Computed values

Within r²SCAN, Hf₄In₅Pd₂ in P2/m is found to have an interband ε2 (3 eV) of 15 and an interband ε2 (5 eV) of 10.
Within r²SCAN, Cl₂Cu₄La₅O₄P₄ in I4/mmm is found to have an interband ε2 (3 eV) of 8.5 and an interband ε2 (5 eV) of 4.0.
Ag₆Ca₂Sn in C2/m was studied in r²SCAN, where its interband ε2 (3 eV) equals 5.5 and its interband ε2 (5 eV) equals 4.5.
Ta₃Zr in Cmmm was studied in r²SCAN, where its interband ε2 (3 eV) equals 14 and its interband ε2 (5 eV) equals 15.
LaNi₂Sb₂ in P4/nmm was studied in r²SCAN, where its interband ε2 (0.5 eV) equals 55, its interband ε2 (0.75 eV) equals 41, its interband ε2 (1 eV) equals 23, its interband ε2 (1.25 eV) equals 17, its interband ε2 (1.5 eV) equals 19 and its interband ε2 (2 eV) equals 16.
Within r²SCAN, BiPd₃Se in Imma is found to have an interband ε2 (0.5 eV) of 71, an interband ε2 (0.75 eV) of 55, an interband ε2 (1 eV) of 36, an interband ε2 (1.25 eV) of 28, an interband ε2 (1.5 eV) of 24 and an interband ε2 (2 eV) of 17.
Ir₆Ta₇ in R3̄m was studied in r²SCAN, where its interband ε2 (0.5 eV) equals 106, its interband ε2 (0.75 eV) equals 75, its interband ε2 (1 eV) equals 43, its interband ε2 (1.25 eV) equals 32, its interband ε2 (1.5 eV) equals 30 and its interband ε2 (2 eV) equals 26.
Ge₄La₃Zn₄ in C2/m was studied in r²SCAN, where its interband ε2 (3 eV) equals 18 and its interband ε2 (5 eV) equals 8.7.
Within r²SCAN, Al₂Ga₉Mg in P4/mmm is found to have an interband ε2 (0.5 eV) of 215, an interband ε2 (0.75 eV) of 189, an interband ε2 (1 eV) of 108, an interband ε2 (1.25 eV) of 69, an interband ε2 (1.5 eV) of 36 and an interband ε2 (2 eV) of 16.
YSc2Cu4Ge2Si2 in Immm was studied in r²SCAN, where its interband ε2 (0.5 eV) equals 35, its interband ε2 (0.75 eV) equals 21, its interband ε2 (1 eV) equals 16, its interband ε2 (1.25 eV) equals 16, its interband ε2 (1.5 eV) equals 16 and its interband ε2 (2 eV) equals 21.
Hf4CuGa in P4/mcc was studied in r²SCAN, where its interband ε2 (3 eV) equals 11 and its interband ε2 (5 eV) equals 7.8.
Within r²SCAN, Al₂Cu₂MgPd₂Ti in P4̄m2 is found to have an interband ε2 (3 eV) of 17 and an interband ε2 (5 eV) of 9.1.
Sc6Ru2Bi in Immm was studied in r²SCAN, where its interband ε2 (3 eV) equals 17 and its interband ε2 (5 eV) equals 8.0.
AuGaV₆ in Pm3̄ was studied in r²SCAN, where its interband ε2 (0.5 eV) equals 74, its interband ε2 (0.75 eV) equals 58, its interband ε2 (1 eV) equals 47, its interband ε2 (1.25 eV) equals 42, its interband ε2 (1.5 eV) equals 40 and its interband ε2 (2 eV) equals 28.
Within r²SCAN, Au₅Zr in C2/m is found to have an interband ε2 (3 eV) of 18 and an interband ε2 (5 eV) of 8.1.
Within r²SCAN, Ba2NiZn6 in P-3m1 is found to have an interband ε2 (3 eV) of 8.0 and an interband ε2 (5 eV) of 4.3.
MoP₂Ti in P3̄m1 was studied in r²SCAN, where its interband ε2 (3 eV) equals 14 and its interband ε2 (5 eV) equals 11.
PdRhTa in I4mm was studied in r²SCAN, where its interband ε2 (0.5 eV) equals 43, its interband ε2 (0.75 eV) equals 25, its interband ε2 (1 eV) equals 18, its interband ε2 (1.25 eV) equals 19, its interband ε2 (1.5 eV) equals 17 and its interband ε2 (2 eV) equals 12.
Within r2SCAN+rVV10, Pt₂SbTe₂ in P6₃/mmc is found to have an interband ε2 (0.5 eV) of 52, an interband ε2 (0.75 eV) of 42, an interband ε2 (1 eV) of 54, an interband ε2 (1.25 eV) of 43, an interband ε2 (1.5 eV) of 26 and an interband ε2 (2 eV) of 18.
CaCuGaGe₂ in I4̄m2 was studied in r²SCAN, where its interband ε2 (3 eV) equals 17 and its interband ε2 (5 eV) equals 8.4.
BaNiZrS3 in Cmcm was studied in r²SCAN, where its interband ε2 (3 eV) equals 4.2 and its interband ε2 (5 eV) equals 5.7.
Within r²SCAN, Y4ScAg in P4/mmm is found to have an interband ε2 (0.5 eV) of 33, an interband ε2 (0.75 eV) of 28, an interband ε2 (1 eV) of 26, an interband ε2 (1.25 eV) of 24, an interband ε2 (1.5 eV) of 19 and an interband ε2 (2 eV) of 15.
Au₃Nb₂Pd₄ in C2/m was studied in r²SCAN, where its interband ε2 (0.5 eV) equals 50, its interband ε2 (0.75 eV) equals 38, its interband ε2 (1 eV) equals 36, its interband ε2 (1.25 eV) equals 32, its interband ε2 (1.5 eV) equals 33 and its interband ε2 (2 eV) equals 25.
YSc2Ag4Si4 in Immm was studied in r²SCAN, where its interband ε2 (3 eV) equals 16 and its interband ε2 (5 eV) equals 7.9.